Calculated properties

According to DFT-r2SCAN, intermetallic Sr3Mg7Ag4 (space group C2/m, #12) has an avg. Bader vol. (Sr) of 21.6 Å^3, an avg. Bader vol. (Mg) of 14.3 Å^3 and an avg. Bader vol. (Ag) of 48.4 Å^3. At the DFT-r2SCAN level, silver nickel vanadium sulfide (Ag2NiVS4) (space group P-42m, #111) shows an avg. Bader vol. (Ag) of 22.9 Å^3, an avg. Bader vol. (Ni) of 12.9 Å^3, an avg. Bader vol. (V) of 9.6 Å^3 and an avg. Bader vol. (S) of 28.6 Å^3. According to r²SCAN+U+rVV10, cesium lead copper chloride (Cs3Pb2CuCl9) (space group C2/m, #12) has an avg. Bader vol. (Cs) of 39.6 Å^3, an avg. Bader vol. (Pb) of 22.4 Å^3, an avg. Bader vol. (Cu) of 10.8 Å^3 and an avg. Bader vol. (Cl) of 32.3 Å^3. At the DFT-r2SCAN level, Ca2RhPd3As4 (space group P-4m2) shows an avg. Bader vol. (Ca) of 13.9 Å^3, an avg. Bader vol. (Rh) of 19.8 Å^3, an avg. Bader vol. (Pd) of 19.9 Å^3 and an avg. Bader vol. (As) of 20.2 Å^3.